- orthorhombic NiSc2O5 (space group Pbcn, orthorhombic): r2SCAN+U volume 10 Å³/atom
- monoclinic Zn2Ni2O5 (space group Cm, monoclinic): r2SCAN+U volume 10 Å³/atom